DFT results

Task: estimate the r²SCAN result for carborundum (space group No. 216) (one-dimensional strain normal to (110), laterally clamped).
Answer: in-plane normal stress (along [001], at the highest stress, positive in tension) 15.7 GPa, in-plane normal stress (perpendicular to [001] in the plane, at the highest stress, positive in tension) 0.10 GPa, shortest Si-C distance (among the unstrained crystal's neighbours, at the highest stress) 1.87 Å and longest Si-C distance (among the unstrained crystal's neighbours, at the highest stress) 2.25 Å